Simulation summary

rVV10 gives trigonal WMoTe3S (space group P3m1) an energy of mixing from WMoTe4 and WMoS4 in the P-6m2 structure of 37.20 meV/atom.

LAK gives WMoTe2S2 (space group P3m1) (remark: doubtful: it includes the strain energy of another functional's geometry) an energy of mixing from WMoTe4 and WMoS4 in the P-6m2 structure of 62.53 meV/atom.

rVV10 gives WMoTeS3 (space group P3m1) an energy of mixing from WMoTe4 and WMoS4 in the P-6m2 structure of 36.75 meV/atom.